Simulation summary

- CaTaN2 in R-3m, No. 166, compare: mixture: PBEsol against the same mixture relaxed again energy in PBEsol above the mixture of its competing phases -46 meV per atom
- TlV3O8 in P21/m, No. 11: r²SCAN density 4.92 g/cm³, energy above competing phases -9 meV/atom, cohesive energy 5.56 eV/atom
- TlSbTe2 in R-3m, (0001) surface: HSE06, as a correction to r2SCAN+rVV10 (remark: about 0.7 eV more on a face of like energy) ionisation energy by HSE06 3.70 eV, electron affinity by HSE06 at the most stable face 3.38 eV
- (010)-oriented ZrPdGa2 surface in Cmcm, No. 63: r²SCAN work function 4.56 eV
- BiAsSe3 in Pnma, No. 62: HSE06+D3 energy of formation -0.24 eV/atom
- ScNb4C4 in I4/m, neutral C vacancy: r²SCAN change of the net moment by a vacancy 0.00 μB
- CdSnSbAs in Cc, No. 9: r2SCAN+rVV10 density 5.72 g/cm³, energy above competing phases 9 meV/atom, cohesive energy 2.77 eV/atom, states at Fermi level 0.00 per eV per atom
- LaOsGe3 in I4mm, No. 107: r²SCAN energy of formation -0.56 eV/atom
- Sr3SiO5 in P4/ncc, No. 130: r2SCAN+U, at the ground state's structure estimated depth of Ce³⁺'s 5d level below the conduction band 1.39 eV
- NaCa8SmTi10Si10O50 in P1, No. 1, neutral oxygen monovacancy (VO): r2SCAN+U (remark: 4f moments left out) change of the net moment by a vacancy 2 μB
- Y8Si11 in Imm2, No. 44: GGA-PBEsol net moment 0.00 μB/atom
- In2WO6 in P321, No. 150: r²SCAN net moment 0.00 μB/atom
- α-Ta5Si3, dilute limit of Pd doping: r²SCAN heat of solution of Pd 0.09 eV, heat of solution of Pd at saturation 0.91 eV, change of volume by one atom of Pd -1.8 Å³
- Sc9Te2 in Cmc21, No. 36: r2SCAN+rVV10 density 4.20 g/cm³, energy above competing phases 0 meV/atom, cohesive energy 4.42 eV/atom, states at Fermi level 0.68 per eV per atom
- Bi2Ge3O9 in P63/m, No. 176: HSE net moment 0.00 μB/atom
- (10-2)-oriented Li2C2O4 surface in P21/c, No. 14: r²SCAN ionization energy 6.85 eV